Within rev-vdW-DF2, CH3 adsorbed on Al/Ni-terminated NiAl(110) precovered with 5.3 CH3 per nm² (A = 0.94 nm²) (remark: this method missed its lab check on clean surfaces) is found to have an adsorption energy, with more negative values meaning stronger binding of -1.76 eV and a shift in adsorption energy vs. the clean surface (positive if weaker) of -0.08 eV.